{"formula": "OH-terminated amorphous SiO2 (4.1 OH nm⁻²)", "case": "reaction O-H* + SiH3Cl → O-SiH3* + HCl, 1.45 nm² cell", "xc": "r2SCAN+rVV10", "remark": "this method missed its lab check on barriers; one patch of a glass that a learned potential made; the adsorbed and transition states count from slightly different forms of the surface; the reference surface relaxed to a lower form; the slab has a lower form", "barrier height measured from the adsorbed state [eV]": 0.95}
{"formula": "(111) surface of silicon with one H atop every top-layer Si atom", "case": "etch step (*Si)GeBr3 + Br(g) → *Si• + GeBr4(g) (Br• breaking the last Ge-Si back bond, from the Ge side), 1.15 nm² cell", "xc": "HSE06-D3(BJ)//r2SCAN+rVV10", "remark": "this method missed its lab check on barriers; a barrierless path may exist; semilocal DFT tends to lower or remove radicals' barriers; the saddle covers only a later part of the step", "barrier height measured from the adsorbed state [eV]": 0.41, "overall barrier height with desorption, max(E_j − E_i) for state j after state i [eV]": 0.62}